Computed values

- NbNi5Zn2 [I4/mmm]: r²SCAN average net Bader charge per Nb atom 1.28 e, average net Bader charge per Ni atom -0.34 e, average net Bader charge per Zn atom 0.20 e
- Ra₂SnO₄ [I4/mmm]: r²SCAN average net Bader charge per Ra atom 1.59 e, average net Bader charge per Sn atom 2.49 e, average net Bader charge per O atom -1.42 e
- C18H16AuCl2N2P [P-1]: r2SCAN+rVV10 average net Bader charge per N atom -1.31 e, average net Bader charge per H atom 0.10 e, average net Bader charge per Au atom 0.07 e, average net Bader charge per C atom -0.01 e, average net Bader charge per P atom 1.95 e, average net Bader charge per Cl atom -0.42 e
- BiSc₆Te₅ [C2/m]: r2SCAN+rVV10 average net Bader charge per Bi atom -1.63 e, average net Bader charge per Sc atom 1.52 e, average net Bader charge per Te atom -1.49 e
- Pd3In [Pmmn]: r²SCAN average net Bader charge per Pd atom -0.28 e, average net Bader charge per In atom 0.83 e
- BiNi2Te3 [P-3m1]: r2SCAN+rVV10 average net Bader charge per Bi atom 0.41 e, average net Bader charge per Ni atom -0.03 e, average net Bader charge per Te atom -0.12 e
- Sr₂Mn₂OSe₂F₂ [I4/mmm]: r²SCAN average net Bader charge per Sr atom 1.64 e, average net Bader charge per Mn atom 1.26 e, average net Bader charge per O atom -1.41 e, average net Bader charge per Se atom -1.33 e, average net Bader charge per F atom -0.87 e
- La₃AgAl₂ [P4/mmm]: r²SCAN average net Bader charge per La atom 1.12 e, average net Bader charge per Ag atom -1.07 e, average net Bader charge per Al atom -1.15 e